Simulation summary

clean (0001) surface of ruthenium, tricarbonyl(trimethylenemethane)ruthenium adsorbed on a full inhibitor layer of trichloro(propyl)silane (bound by Si(nPr)Cl3 → SiC3H7Cl* + 2 Cl*; 1.3 per nm²), 1.57 nm² of surface per supercell / optB88-vdW//r2SCAN+rVV10 (remark: not checked against measurements; the inhibitors move aside, over an unknown barrier) / molecular ΔE_ads (negative for binding): -1.16 eV
amorphous Al2O3 with 7.2 OH per nm², GaCl3 adsorbed, 1.11 nm² cell / r2SCAN+rVV10 (remark: not checked against measurements; includes a surface proton's move; one patch of a glass that a learned potential made; the slab has a lower form) / molecular ΔE_ads (negative for binding): -2.25 eV
amorphous SiO2 with 4.1 OH per nm², (tert-butyl)(dimethylamino)dimethylsilane adsorbed, 1.45 nm² cell / rev-vdW-DF2//r2SCAN+rVV10 (remark: not checked against measurements; one patch of a glass that a learned potential made; the slab has a lower form) / molecular ΔE_ads (negative for binding): -1.01 eV
OH-covered Cu2O(100) (5.6 bridging OH per nm²), a model for native Cu oxide, dicarbonyl(methylcyclopentadienyl)(nitrosyl)molybdenum adsorbed, 1.43 nm² of surface per supercell / HSE06-D3(BJ)//r2SCAN+rVV10 (remark: not checked against measurements) / molecular ΔE_ads (negative for binding): -1.03 eV
a-HfO2 slab with 6.7 surface OH per nm², HfI4 adsorbed on a full inhibitor layer of ethanol (bound by EtOH + OH* → C2H5O* + H2O; 5.9 per nm²), less one molecule per cell,, 1.19 nm² of surface per supercell / ωB97M-V//r2SCAN+rVV10 (remark: not checked against measurements; one patch of a glass that a learned potential made) / molecular ΔE_ads (negative for binding): -0.93 eV
a-TiO2 slab with 4.1 surface OH per nm², tricarbonyl(trimethylenemethane)ruthenium adsorbed on a full inhibitor layer of aniline (bound by aniline + OH* → C6H6N* + H2O; 2.7 per nm²), 1.46 nm² of surface per supercell / HSE06-D3(BJ)//r2SCAN+rVV10 (remark: not checked against measurements; one patch of a glass that a learned potential made) / molecular ΔE_ads (negative for binding): -0.97 eV
amorphous Si3N4 with surface densities of 4.3 NH2 and 4.3 NH per nm², tricarbonyl(2,3-dimethylbutadiene)ruthenium adsorbed on a full inhibitor layer of acetic acid (bound by AcOH + NH2* → C2H3O2* + NH3; 4.3 per nm²), less one molecule per cell,, 1.16 nm² of surface per supercell / r2SCAN+rVV10 (remark: not checked against measurements; one patch of a glass that a learned potential made; the slab has a lower form) / molecular ΔE_ads (negative for binding): -0.78 eV
bare W(110), MoF6 adsorbed on a full inhibitor layer of bis(dimethylamino)dimethylsilane (bound by SiMe2(NMe2)2 → SiC4H12N* + C2H6N*; 1.3 per nm²), 1.48 nm² cell / r2SCAN+rVV10 (remark: not checked against measurements) / molecular ΔE_ads (negative for binding): -3.20 eV
bare Cu(111), tetrakis(dimethylamido)hafnium adsorbed on a full inhibitor layer of 1-octanethiol (bound by OctSH → C8H17S* + ½ H2; 6.1 per nm²), 1.48 nm² cell / r2SCAN+rVV10 (remark: not checked against measurements) / molecular ΔE_ads (negative for binding): -0.49 eV
clean (110) surface of molybdenum, bis(tert-butylimido)bis(dimethylamido)molybdenum adsorbed on a full inhibitor layer of bis(dimethylamino)dimethylsilane (bound by SiMe2(NMe2)2 → SiC6H17N2* + ½ H2; 2.0 per nm²), less one molecule per cell,, 1.54 nm² of surface per supercell / r2SCAN+rVV10 (remark: not checked against measurements; the inhibitors move aside, over an unknown barrier) / molecular ΔE_ads (negative for binding): -1.52 eV
wurtzite CoO(0001) with 5.7 bridging OH per nm² (a model of cobalt's native oxide), aniline adsorbed, 1.40 nm² cell / HSE06-D3(BJ)//r2SCAN+rVV10 (remark: not checked against measurements; includes a rearrangement of the surface) / molecular ΔE_ads (negative for binding): -1.49 eV
hydroxylated (-111) surface of monoclinic ZrO2, with 4.5 bridging OH groups per nm², tetrakis(dimethylamido)zirconium adsorbed on a full inhibitor layer of (dimethylamino)trimethylsilane (bound by SiMe3(NMe2) + H* → SiC3H9* + C2H7N; 3.0 per nm²), less one molecule per cell,, 1.33 nm² of surface per supercell / r2SCAN+rVV10 (remark: not checked against measurements; includes a rearrangement of the surface) / molecular ΔE_ads (negative for binding): -1.22 eV
AlN(0001) surface terminated by NH2 on three quarters of the top Al and by NH3 on the remaining quarter, tris(acetylacetonato)ruthenium adsorbed, 1.00 nm² of surface per supercell / r2SCAN+rVV10 (remark: not checked against measurements; crowded by its periodic images; the polar slab has an unscreened field) / molecular ΔE_ads (negative for binding): -0.89 eV
bare WC(0001), ending in W, H2 adsorbed, 0.88 nm² of surface per supercell / RPBE//r2SCAN+rVV10 (remark: not checked against measurements) / molecular ΔE_ads (negative for binding): -0.23 eV
clean (100)-oriented TiN surface, RuO4 adsorbed on a full inhibitor layer of 1,2,4-triazole (bound by triazole → C2H2N3* + ½ H2; 5.6 per nm²), 1.78 nm² of surface per supercell / r2SCAN+rVV10 (remark: not checked against measurements) / molecular ΔE_ads (negative for binding): -0.53 eV
amorphous WO3 with 4.1 OH per nm² (a model of tungsten's native oxide), carrying the product of Mo(CO)6 → Mo(CO)5* + CO, H2 adsorbed, 1.46 nm² of surface per supercell / rev-vdW-DF2//r2SCAN+rVV10 (remark: not checked against measurements; one patch of a glass that a learned potential made; the precursor's own reaction is doubtful) / molecular ΔE_ads (negative for binding): -0.11 eV